Computed values

[DFT (LDA)] In3PAsSb [Pm, monoclinic], tellurium-on-arsenic substitution (Te(As)) (site 1 of 2), 1 in 4: calculated electronic gap between occupied and empty levels = 0.000 eV
[r²SCAN+D3(BJ)] Sn2Rh2Sr [P4/nmm, tetragonal], neutral vacant rhodium site (Va(Rh)) (5-fold site), 30-atom cell, from the pure elements: formation enthalpy = 1.20 eV
[HSE12s] AuCuBa2O4 [P4/mmm, tetragonal]: maximum local spin moment = 0.678 μ_B
[r²SCAN+D3(BJ)] NaCN4H3O [Pmma], sheet, 2 layers (remark: doubtful): electron effective mass m* = 4.21 m₀
[hybrid DFT (HSE06)] FeLaO3 [R-3c, rhombohedral], (11-20) facet, 8.2 Å film (remark: doubtful: it includes the strain energy of another functional's geometry): E_surf = 0.91 J/m2
[DFT (r2SCAN)] NiRuSrO6 [P312, trigonal], (11-20) facet, 5.0 Å film: average nearest-neighbor distance ⟨dNN⟩ = 1.852 Å, film thickness (nucleus to nucleus) = 6.201 Å, min. internuclear distance = 1.649 Å
[hybrid DFT (HSE06)] Co4Fe [P-3m1, trigonal], (10-11) facet, 8.5 Å film: work function φ = 4.50 eV
[DFT (PBEsol)] Ag6Au7 [R-3m, rhombohedral], cadmium-on-silver substitution (Cd(Ag)) (16-fold site), 1 in 24: ΔE_sub = -0.41 eV
[DFT (PBEsol)] V3Ga2 [P4/mbm], (100) surface, 9.8 Å film: calculated bandgap energy = 0.00 eV
[DFT (PBEsol)] ZrRu2PbO6 [R3, rhombohedral]: density of states within about 0.4 eV of the Fermi energy = 0.587 states/eV per atom, spin polarisation near the Fermi level = -33.48 %, maximum local spin moment = 0.636 μ_B
[DFT (PBEsol)] CuMg2F8 [C2/m, monoclinic]: strong-absorption onset (α = 10 μm⁻¹) = 1.067 eV, real refractive index (589 nm) = 1.592, real refractive index (193 nm) = 1.239, optical extinction coefficient at a wavelength of 193 nm = 0.001
[v2-sregTM] Na3B20 [Cmmm], neutral B vacancy (site 2 of 6), 46-atom cell: density of states within about 0.4 eV of the Fermi energy = 0.069 states/eV per atom
[DFT (PBEsol)] Sn3Pd2Ca3 [P-1, triclinic], neutral vacant calcium site (Va(Ca)) (14-fold site), 32-atom cell (remark: doubtful: the average over energy may be far from the value at the Fermi level itself, and can even change the other way): density of states within about 0.4 eV of the Fermi energy = 0.452 states/eV per atom
[hybrid DFT (HSE06)] Ni4PtPd3Co [Fmm2, orthorhombic]: magnetic moment = 0.82 μ_B/atom
[r²SCAN+D3(BJ)-ATM] GaLiO2 [I-42d, tetragonal], (110) facet, 4.7 Å film: ionization potential (IP) = 6.13 eV
[r²SCAN+D3(BJ)] Ir3ZrB4 [P63/m, hexagonal], oxygen-on-boron substitution (O(B)) (6-fold site), 1 in 16: density of states within about 0.4 eV of the Fermi energy = 0.217 states/eV per atom